Calculated properties

DFT (PBE) predicts that SnSb2P2I2 (R3m) has a calculated band gap of 0.0 eV.
DFT-LDA predicts that ordered InSe0.75S0.25 (P3m1) has a calculated band gap of 0.3 eV.
DFT (PBEsol) gives ordered In0.75Ga0.25N (P3m1) (biaxially strained by +1.5% in the (0001) plane) a calculated band gap of 0.0 eV.
GW (G0W0 from PBE) gives NaCl-type CaSe a calculated band gap of 3.7 eV. In experiments on it, the band gap is 3.85 eV (NaCl type, single crystal, 2 K, indirect, X conduction band to Gamma valence band).